unpassivated Si(100) p(2×2) surface with buckled dimers, reaction MoO2Cl2 → MoO2Cl* + Cl* (dissociative adsorption), surface cell area 1.18 nm² by r2SCAN+rVV10 → length of the new Mo-Si bond in the product 2.50 Å, length of the new Cl-Si bond in the product 2.07 Å